DFT results

compound, symmetry, case, theory, result
orthorhombic Ti2ZrO, "Cmmm, no. 65", -, MACE-MPA-0 (machine-learned potential), volume per atom 14.9 Å3/atom
Mg2ScAu, F-43m, -, DFT-HSE06, minimum optical phonon frequency ω_min at the Γ point (imaginary modes negative) 108.8 cm⁻¹
trigonal Al3GaIn2Sb6, "P31m, no. 157", -, DSH, computed E_g 1.20 eV
trigonal Cu2Mg2Sr3As4, "P-3m1, no. 164", -, DFT-r2SCAN, formation energy per atom -1.04 eV per atom
monoclinic VMgO2, "C2/m, no. 12", -, LC-ωPBE, shear modulus (VRH average) 124.0 GPa; Hill Young's modulus E_H 303.0 GPa; largest atomic spin magnetic moment 2.382 μB; ν (Hill average) 0.221; longitudinal wave velocity of the polycrystalline aggregate 8.655 km s⁻¹; polycrystalline shear wave velocity 5.178 km s⁻¹
cubic TiCa6S8, "Fm-3m, no. 225", -, PET-OMat-S (machine-learned potential), minimum optical phonon frequency ω_min at the Γ point (imaginary modes negative) 102.7 cm⁻¹
monoclinic WBaAs3, "C2/m, no. 12", at p = 4.5 GPa, DFT-r2SCAN, volume per atom 26.5 Å3/atom
BaPdO3, P63mc, -, TASK, hole effective mass m_h* harmonically averaged over directions 3.329 m0